Simulation summary

DFT (PBEsol) predicts that PbSrBa2Te2S2 (P2/m, no. 10) (remark: doubtful: the cell and its end members may not have kept one structure) has a mixing enthalpy with respect to P2/m Ba2SrPbTe4 and P2/m Ba2SrPbS4 of 77.20 meV per atom.